First-principles data

| crystal | symmetry | system | theory | magnetization M [μB per atom] |
|---|---|---|---|---|
| TiV2NbO8 | Cmmm | biaxially strained by +1.2% in the (100) plane | HSE06 | 0.25 |
| FePt2Ni9 | Cmmm | biaxially strained by +4.5% in the (001) plane | GGA-PBE | 0.80 |